Simulation summary

Crystal	Symmetry	Case	expt.	Functional	Remark	Result
orthorhombic Mn2FeSn3	Cmmm, orthorhombic	-	-	DFT (PBE)	-	maximum on-site magnetic moment 2.33 μB; saturation magnetic polarisation J_s 0.63 T; abs((N_↑ − N_↓)/(N_↑ + N_↓)) at E_F 46 %; magnetic energy difference ΔE = E_other − E_FM (lowest-energy other order) 5 meV per magnetic atom
rhombohedral BeB4ON4	R3m, rhombohedral	-	-	r2SCAN meta-GGA	-	ΔH_f -1.58 eV atom⁻¹
monoclinic Li8Bi2O7	C2/m, monoclinic	-	-	r2SCAN meta-GGA	-	ρ_calc 4.79 g/cm^3; decomposition energy ΔE_d (compound minus competing phases) 63 meV atom⁻¹; E_coh per atom 3.94 eV atom⁻¹
rhombohedral Eu(PF6)Cl	R3m, rhombohedral	-	-	r2SCAN+rVV10	-	cell volume per atom 15.3 Å^3/atom
rhombohedral RbSbS2	R-3m, rhombohedral	-	-	r2SCAN meta-GGA	-	ΔH_f -0.76 eV atom⁻¹
SrAuSn3	I4mm	-	-	r2SCAN meta-GGA	-	ΔH_f -0.44 eV atom⁻¹
cubic CaF2 (calcium fluoride)	Fm-3m, cubic	-	band gap 12.11 eV (fluorite, 298 K)	HSE06 hybrid DFT	-	computed E_gap 9.35 eV
orthorhombic Sr2Ca3B3N6	Fmmm, orthorhombic	-	-	r2SCAN+rVV10	-	ρ_calc 3.34 g/cm^3; decomposition energy ΔE_d (compound minus competing phases) 18 meV atom⁻¹; E_coh per atom 5.47 eV atom⁻¹; DOS(E_F) 0.41 per eV per atom
Co4Mn11O24	Cm	-	-	r2SCAN+U	-	ρ_calc 5.07 g/cm^3; decomposition energy ΔE_d (compound minus competing phases) 7 meV atom⁻¹
tetragonal Mn2NiAuSb2	P-4m2, tetragonal	transition: Curie	-	r2SCAN linear response, mean field	-	linear-response mean-field estimate of the Curie point 648 K
tetragonal Ti2ReB2	P4/mbm, tetragonal	-	-	DFT (PBE)	-	ΔH_f -0.84 eV atom⁻¹
triclinic Dy2Ga5Al2Ge5	P1, triclinic	-	-	DFT (PBEsol)	4f moments left out	magnetic moment 0.00 μ_B/atom
orthorhombic RbBi2IF6	Imm2, orthorhombic	-	-	HSE06 hybrid DFT	-	computed E_gap 4.29 eV
orthorhombic Ru4Pt5Sb	Cmmm, orthorhombic	-	-	r2SCAN meta-GGA	-	ΔH_f -0.06 eV atom⁻¹
La2Bi4O6Te3	C2/m	-	-	r2SCAN+rVV10	-	cell volume per atom 20.7 Å^3/atom
hexagonal Na2OsO4	P-62m, hexagonal	-	-	r2SCAN meta-GGA	-	magnetic moment 0.00 μ_B/atom
MnFe2O6	P312	-	-	r2SCAN meta-GGA	-	maximum on-site magnetic moment 3.78 μB; saturation magnetic polarisation J_s 0.14 T; magnetic energy difference ΔE = E_other − E_FM (lowest-energy other order) -114 meV per magnetic atom
monoclinic K4Nb4V2O17	Cm, monoclinic	-	-	r2SCAN meta-GGA	-	ΔH_f -2.67 eV atom⁻¹
monoclinic Bi3TeSe2F3	Cm, monoclinic	-	-	HSE06 hybrid DFT	-	computed minimum direct band gap 2.07 eV
orthorhombic AgPdVO4	Fdd2, orthorhombic	-	-	r2SCAN+U	-	ΔH_f -1.36 eV atom⁻¹
orthorhombic Pt5Si2	Immm, orthorhombic	-	-	r2SCAN meta-GGA	-	magnetic moment 0.00 μ_B/atom
monoclinic NaLiGeO3	C2, monoclinic	-	-	DFT (PBE)	-	ρ_calc 3.20 g/cm^3; decomposition energy ΔE_d (compound minus competing phases) 36 meV atom⁻¹; E_coh per atom 4.47 eV atom⁻¹
trigonal MoHg2P2S2	P3m1, trigonal	-	-	r2SCAN+rVV10	-	ΔH_f -0.40 eV atom⁻¹
CaIrSi	P4/nmm	-	-	r2SCAN+rVV10	-	ρ_calc 7.42 g/cm^3; E_coh per atom 5.73 eV atom⁻¹; DOS(E_F) 0.46 per eV per atom